Simulation summary

- low-density a-InGaZnO<sub>4</sub> (ρ = 5.53 g/cm³), O atom (bonded to 1 In, 1 Ga and 1 Zn; 3.92 Å from the defect) at interstitial H (charge -1; as H on metal; nearest metals Ga at 1.6 Å, Zn at 2.0 Å, Ga at 2.6 Å, Zn at 3.1 Å and In at 3.2 Å): LAK on r²SCAN geometries (remark: such values missed their lab check; a learned potential made the glass; usually not the lowest form at this charge) electric quadrupole coupling constant C_Q of the O-17 nucleus 4.63 MHz
- Pt<sub>2</sub>Ta (space group Cmcm), with a the longest axis and c the shortest: r²SCAN + Boltzmann transport with electron-phonon scattering (remark: this method missed its lab check on Hall coefficients for a constant mean free path) low-field ordinary Hall constant at 295 K for a field applied along the a direction (positive if hole-like) 3.00 ×10⁻¹⁰ m³/C, 295 K ordinary Hall coeff. (low field, B along b, − for electrons, + for holes) 2.60 ×10⁻¹⁰ m³/C, ordinary part of the weak-field Hall coefficient at 295 K for H//c (R<sub>H</sub> < 0 if electron-like) 3.77 ×10⁻¹⁰ m³/C, directional mean of the ordinary Hall coefficient for ω<sub>cτ</sub> ≪ 1 at 295 K (R<sub>H</sub> < 0 for electrons) 3.12 ×10⁻¹⁰ m³/C, 295 K Hall mobility calculated from directional means (phonon scattering only) 14 cm² V⁻¹ s⁻¹
- Zr(NMe2)4 adsorbed on β-Si3N4(0001) with 6.0 F and 6.0 NH per nm², molecular adsorption, coverage 0.67 nm⁻²: rev-vdW-DF2//r²SCAN+rVV10 (remark: not checked against measurements; at best metastable, as a reacted form is lower in r2SCAN+rVV10) adsorption energy E<sub>ads</sub> (negative = exothermic) -0.53 eV
- isolated neutral He–S diatomic system, zero of energy at infinitely separated atoms, lowest electronic state obtained: scalar-relativistic r²SCAN (remark: not checked against measurements) V(r = 0.05 Å) 6613.5 eV, V(r = 0.07 Å) 4238.5 eV, V(r = 0.1 Å) 2536.3 eV, V(r = 0.125 Å) 1787.7 eV, V(r = 0.15 Å) 1321.1 eV, V(r = 0.2 Å) 800.6 eV
- gas-phase dissociation NiCl2(NMe3)⁺ (in loosely held pieces) → NiCl2 + NMe3⁺: ωB97M-V//ωB97X-D3(BJ) (remark: not checked against measurements) dissociation energy (T = 0 K) 0.30 eV
- (110)-oriented silicon terminated with one hydrogen per topmost surface atom, reaction Si-H* + SiH4 → Si-SiH3* + H2, 1.25 nm² supercell, gas pressure 10 Pa: transition-state theory on rev-vdW-DF2//r²SCAN+rVV10 (remark: this method missed its lab check on sticking probabilities; a lower path may exist) Arrhenius parameter E<sub>a</sub> for the rate constant from the adsorbed state at 250 °C 2.45 eV, log k (base 10, k in s⁻¹) for the surface reaction from the adsorbed state at 250 °C -11.8, decadic logarithm of the reverse reaction rate constant, k in s⁻¹, at 250 °C -14.3, log10 of the reaction probability per impingement at T = 250 °C -24.8
- clean (111) surface of copper, reaction Ta(NMe2)5 → Ta(NMe2)4* + NMe2* (Ta(NMe2)5 = pentakis(dimethylamido)tantalum) at a full inhibitor layer of acetylacetone (enol) (bound by Hacac → C5H7O2* + ½ H2; 2.7 per nm²), 1.48 nm² supercell: optB88-vdW//r²SCAN+rVV10 (remark: not checked against measurements; an unconfirmed saddle; the inhibitors move aside, over an unknown barrier) E<sub>TS</sub> relative to the separated reactants 1.28 eV, activation energy E<sub>a</sub> referenced to the adsorbed state 2.16 eV, increase in TS energy caused by the inhibitor, relative to the uninhibited surface, each at its best site 1.21 eV
- a-InZnO (In:Zn = 1:1), Zn atom (neighbours O at 1.97, 2.02 and 2.03 Å; nearest metal Zn at 2.79 Å; 1.73 Å from the defect) with the most spin in its sphere at an O vacancy (charge +1; the missing O was bonded to 1 In and 2 Zn; nearest metals Zn at 1.7 Å, Zn at 2.0 Å, In at 2.4 Å, In at 3.4 Å and Zn at 3.6 Å): HSE06 on r²SCAN geometries (remark: not checked against measurements; a learned potential made the glass; the structure isn't a minimum in HSE06; it may ionize in a larger cell; the isotropic part lacks core polarization; this form is never the stable one in HSE06) Fermi contact term a<sub>iso</sub> for ⁶⁷Zn 394 MHz, ⁶⁷Zn hyperfine principal value (smallest in magnitude) 384 MHz, intermediate-magnitude principal component of the zinc-67 hyperfine interaction 384 MHz, largest-magnitude principal value of the ⁶⁷Zn hyperfine tensor 416 MHz